At the HSE06 (partly with r²SCAN force constants) + T-matrix and Boltzmann transport level, Ca on Si's site in 3C-SiC in F-43m (charge +1, 3 unpaired electrons, no free-carrier scattering, 1e20 defects/cm³) (remark: the same calculation in r2SCAN missed its lab check on dopants that give free carriers; the defect's scattering is probably a little low; leaves out scattering by the defect's spin or reorientation; may not be converged in the phonon mesh; from a small supercell, whose images affect the defect strongly) shows a lattice thermal conductivity at 300 K with defect scattering from force-constant changes only of 167 W/m·K.

According to r²SCAN + T-matrix and Boltzmann transport, Y on Al's site in zinc-blende AlP in F-43m (neutral) (remark: this method missed its lab check) has a lattice thermal conductivity κL (300 K, 1e17 defects/cm³) of 105 W/m·K, a κph (T = 300 K, n_def = 1 × 10¹⁸ cm⁻³) of 99.4 W/m·K, a lattice thermal conductivity at 300 K for a defect concentration of 1 × 10¹⁹ cm⁻³ of 80.7 W/m·K, a lattice contribution to the thermal conductivity at 300 K with 1 × 10²⁰ defects per cm³ of 43.1 W/m·K and a lattice part of the thermal conductivity at 300 K with 1 × 10²¹ defects per cm³ of 14.7 W/m·K.

According to HSE06 (partly with r²SCAN force constants) + T-matrix and Boltzmann transport, B on the Ga site (B_Ga) in indium gallium zinc oxide in #160 (ordered structure, neutral defects, concentration 1 × 10²⁰ cm⁻³, directionally averaged) (remark: the same calculation in r2SCAN missed its lab check; the real, disordered material conducts heat much less well) has a 300 K lattice thermal conductivity with phonon MFPs boundary-limited to 20 nm of 4.90 W/m·K, a 300 K lattice thermal conductivity with phonon MFPs boundary-limited to 100 nm of 8.45 W/m·K and a 300 K lattice thermal conductivity with phonon MFPs boundary-limited to 1000 nm of 14.5 W/m·K.

At the PBEsol (partly with r²SCAN force constants) + T-matrix and Boltzmann transport level, Se on the N site (Se_N) in gallium nitride (q = +1, defect density 1×10²⁰ cm⁻³, without phonon-carrier scattering, orientational average) (remark: the same calculation in r2SCAN missed its lab check on dopants that give free carriers; the defect's scattering is probably a little low) shows a 300 K lattice thermal conductivity with phonon MFPs boundary-limited to 20 nm of 15.7 W/m·K, a 300 K lattice thermal conductivity with phonon MFPs boundary-limited to 100 nm of 34.2 W/m·K and a 300 K lattice thermal conductivity with phonon MFPs boundary-limited to 1000 nm of 65.1 W/m·K.

At the r²SCAN + T-matrix and Boltzmann transport level, Si on As's site in zinc-blende AlAs in F-43m (charge -1, no free-carrier scattering, 1e20 defects/cm³) (remark: this method missed its lab check on dopants that give free carriers; the defect's scattering is probably a little low) shows a 300 K lattice thermal conductivity with phonon MFPs boundary-limited to 20 nm of 8.40 W/m·K, a 300 K lattice thermal conductivity with phonon MFPs boundary-limited to 100 nm of 21.1 W/m·K and a 300 K lattice thermal conductivity with phonon MFPs boundary-limited to 1000 nm of 44.6 W/m·K.

According to PBEsol (partly with r²SCAN force constants) + T-matrix and Boltzmann transport, Ca on the Ga site (Ca_Ga) in β-gallium oxide (1×10²⁰ defects per cm³ on octahedral gallium sites, each of charge -1, ignoring scattering by free electrons and holes, mean over crystal directions) (remark: the same calculation in r2SCAN missed its lab check on dopants that give free carriers; the defect's scattering is probably a little low) has a 300 K lattice thermal conductivity with phonon MFPs boundary-limited to 20 nm of 5.34 W/m·K, a 300 K lattice thermal conductivity with phonon MFPs boundary-limited to 100 nm of 8.46 W/m·K and a 300 K lattice thermal conductivity with phonon MFPs boundary-limited to 1000 nm of 12.6 W/m·K.

According to PBEsol (partly with r²SCAN force constants) + T-matrix and Boltzmann transport, Sn on the In site (Sn_In) in bixbyite indium oxide (In site with S6 symmetry, charge state +1, free-carrier scattering neglected, defect concentration 1 × 10²⁰ cm⁻³) (remark: the same calculation in r2SCAN missed its lab check on dopants that give free carriers) has a LTC at 300 K with the defect modelled solely by its mass difference ΔM of 12.8 W/m·K.

According to PBEsol (partly with r²SCAN force constants) + T-matrix and Boltzmann transport, Cl on the As site (Cl_As) in gallium arsenide (charge state 0, optimized geometry with off-center Cl) (remark: the same calculation in r2SCAN missed its lab check; rough, as an atom is too loosely held to be harmonic) has a lattice thermal conductivity κL (300 K, 1e17 defects/cm³) of 35.7 W/m·K, a κph (T = 300 K, n_def = 1 × 10¹⁸ cm⁻³) of 34.1 W/m·K, a lattice thermal conductivity at 300 K for a defect concentration of 1 × 10¹⁹ cm⁻³ of 25.8 W/m·K, a lattice contribution to the thermal conductivity at 300 K with 1 × 10²⁰ defects per cm³ of 12.0 W/m·K and a lattice part of the thermal conductivity at 300 K with 1 × 10²¹ defects per cm³ of 3.87 W/m·K.

According to r²SCAN + T-matrix and Boltzmann transport, Sn on the Zn site (Sn_Zn) in zinc oxide (1×10²⁰ cm⁻³ of defects in the +2 charge state, neglecting phonon-carrier scattering) (remark: this method missed its lab check on dopants that give free carriers; the defect's scattering is probably a little low; the change in the bonds probably reaches beyond the atoms calculated) has an in-plane (⊥ c) lattice thermal conductivity at 300 K of 32.5 W/m·K and a κph(300 K) along c of 33.0 W/m·K.

At the HSE06 (partly with r²SCAN force constants) + T-matrix and Boltzmann transport level, interstitial Ni in wurtzite AlN in P63mc (charge +2, 2 unpaired electrons, no free-carrier scattering, averaged over directions) (remark: the same calculation in r2SCAN missed its lab check on dopants that give free carriers; the defect's scattering is probably a little low; leaves out scattering by the defect's spin or reorientation) shows a lattice thermal conductivity κL (300 K, 1e17 defects/cm³) of 339 W/m·K, a κph (T = 300 K, n_def = 1 × 10¹⁸ cm⁻³) of 333 W/m·K, a lattice thermal conductivity at 300 K for a defect concentration of 1 × 10¹⁹ cm⁻³ of 287 W/m·K, a lattice contribution to the thermal conductivity at 300 K with 1 × 10²⁰ defects per cm³ of 154 W/m·K and a lattice part of the thermal conductivity at 300 K with 1 × 10²¹ defects per cm³ of 52.0 W/m·K.

According to HSE06 (partly with r²SCAN force constants) + T-matrix and Boltzmann transport, Ru on a lattice site (Ru_Si) in silicon (neutral charge state, defect density 1×10²⁰ cm⁻³) (remark: the same calculation in r2SCAN missed its lab check; from a small supercell, whose images affect the defect strongly) has a LTC at 300 K with the defect modelled solely by its mass difference ΔM of 88.6 W/m·K and a lattice thermal conductivity at 300 K with defect scattering from force-constant changes only of 135 W/m·K.

According to PBEsol (partly with r²SCAN force constants) + T-matrix and Boltzmann transport, an interstitial H atom (H_i) in monoclinic hafnium oxide in #14 (q = -1, without scattering by free carriers, defect density 1e20 cm^-3, a < b < c setting) (remark: the same calculation in r2SCAN missed its lab check on dopants that give free carriers; the defect's scattering is probably a little low; the host's anharmonic force constants fit less well than usual) has a κL along a at 300 K of 11.4 W/m·K, a κL along b at 300 K of 13.1 W/m·K and a lattice thermal conductivity κL along c* at 300 K of 9.88 W/m·K.

At the HSE06 (partly with r²SCAN force constants) + T-matrix and Boltzmann transport level, an interstitial Na atom (Na_i) in α-alumina in #167 (q = +1, defect density 1×10²⁰ cm⁻³, without phonon-carrier scattering, orientational average) (remark: the same calculation in r2SCAN missed its lab check on dopants that give free carriers; the defect's scattering is probably a little low) shows a 300 K lattice thermal conductivity with phonon MFPs boundary-limited to 20 nm of 11.0 W/m·K, a 300 K lattice thermal conductivity with phonon MFPs boundary-limited to 100 nm of 18.1 W/m·K and a 300 K lattice thermal conductivity with phonon MFPs boundary-limited to 1000 nm of 27.1 W/m·K.

At the PBEsol (partly with r²SCAN force constants) + T-matrix and Boltzmann transport level, C on the Be site (C_Be) in wurtzite beryllium oxide in #186 (q = +2, defect density 1×10²⁰ cm⁻³, without phonon-carrier scattering, orientational average) (remark: the same calculation in r2SCAN missed its lab check on dopants that give free carriers; the defect's scattering is probably a little low) shows a 300 K lattice thermal conductivity with phonon MFPs boundary-limited to 20 nm of 40.6 W/m·K, a 300 K lattice thermal conductivity with phonon MFPs boundary-limited to 100 nm of 85.3 W/m·K and a 300 K lattice thermal conductivity with phonon MFPs boundary-limited to 1000 nm of 145 W/m·K.

According to PBEsol (partly with r²SCAN force constants) + T-matrix and Boltzmann transport, V on Ga's site in zinc-blende GaP in F-43m (neutral, 2 unpaired electrons, 1e20 defects/cm³) (remark: the same calculation in r2SCAN missed its lab check; leaves out scattering by the defect's spin or reorientation; from a small supercell, whose images affect the defect strongly) has a 300 K lattice thermal conductivity with phonon MFPs boundary-limited to 20 nm of 7.11 W/m·K, a 300 K lattice thermal conductivity with phonon MFPs boundary-limited to 100 nm of 16.5 W/m·K and a 300 K lattice thermal conductivity with phonon MFPs boundary-limited to 1000 nm of 34.7 W/m·K.

At the r²SCAN + T-matrix and Boltzmann transport level, C on the Si site (C_Si) in β-silicon nitride (charge state -2, off-center C, free-carrier scattering neglected, defect concentration 1×10²⁰ cm⁻³, directionally averaged) (remark: this method missed its lab check on dopants that give free carriers; the defect's scattering is probably a little low; this method makes the pure crystal's conductivity far too high) shows a lattice thermal conductivity at 300 K with defect scattering from force-constant changes only of 111 W/m·K.